Simulation summary

Crystal & System & Functional & Remark & Segregation energy from a substitutional site in bulk Al3Sc (negative if bound) [eV] \\
\hline
phosphorus substituting for scandium at the Σ3 (112)[1-10] symmetric tilt grain boundary in L1_2 Al3Sc & substituting for Sc 2.0 Å from the boundary plane, one solute atom per 1.64 nm² & r²SCAN & not checked against measurements; the solute relaxes over 1 Å off that site & -0.68 \\